Computed values

With RPBE, we obtain for an isolated Pd adatom on clean, distorted cubic TaN(100) (unreacted with the surface) (remark: the same calculation in r2SCAN+rVV10 missed its lab check; a soft, vacancy-free slab, unlike the real crystal) an energy required to remove the adatom from the surface to vacuum as a free atom of 2.40 eV.